compound & symmetry & case & method & remark & result \\
\hline
WMoSe3Te & C2/m & - & DFT (PBE) & - & average electron effective mass 0.52 m₀ \\
AgCuAl2 & R3m & (11-20) surface, 5.8 Å film & DFT (r2SCAN) & - & electronic density of states near the Fermi level (within about 0.2 eV) 0.351 states/eV per atom \\
TiO2 & - & (001) film, about 14 Å thick, with Se for the outermost O & SCAN & - & E_vac − E_VBM 6.96 eV \\
CeFeNiSi & Cmcm & (001) surface, 8.0 Å film & PET-OMat-S (machine-learned potential) & - & surface formation energy 1.64 J m⁻² \\
NbWS4 & Pm & sheet, 2 layers & PBE+D3(BJ) & - & E_vac − EF 5.79 eV \\
rutile-type iridium oxide & - & N atom occupying an O lattice site, substitution level 1/16 & DFT (PBEsol) & - & electronic density of states near the Fermi level (within about 0.4 eV) 0.438 states/eV per atom \\
Fe2CoNi & P4/mmm & - & MACE-MPA-0 (machine-learned potential) & without LO-TO splitting & highest phonon wavenumber at q = 0 (without LO–TO splitting) 248 cm-1 \\
magnesium selenide & - & film, in (11-20) orientation,, ≈8 Å thick, Se → Te substitution at the outermost Se sites & DFT (PBEsol) & - & E_vac − E_CBM 3.41 eV \\
cesium hexafluoroarsenate(11-20) surface & R-3 & 3.7 Å thick film & DFT (LDA) & - & E_vac − E_CBM 3.65 eV \\
CaCu2ZrSn2 & R3m & - & DFT (PBE) & - & electronic density of states near the Fermi level (within about 0.2 eV) 0.206 states/eV per atom \\
Al2O3 & - & (100) film, about 12 Å thick, with In for the outermost Al & RPBE & - & E_vac − E_CBM 3.11 eV \\
Sc5InN6 & P-3m1 & - & MACE-MPA-0 (machine-learned potential) & - & elastic modulus C44 115.8 GPa; Poisson's ratio νH in the Hill approximation 0.210 \\